formula, theory, remark, "200 °C forward rate constant per site at unit coverages, log10(k/s⁻¹)", "300 °C forward rate constant per site at unit coverages, log10(k/s⁻¹)", "400 °C forward rate constant per site at unit coverages, log10(k/s⁻¹)", "log10 of the reverse rate coefficient in s⁻¹ per surface site at 300 °C, for unit coverages of the reacting species"
reaction of adsorbed NH3 with adsorbed O to form adsorbed NH2 and adsorbed OH on the Al-terminated (110) facet of Al3Ta, harmonic transition-state theory on optB88-vdW//rev-vdW-DF2, the same calculation in rev-vdW-DF2 missed its lab check on barriers, 7.7, 8.4, 8.8, 7.4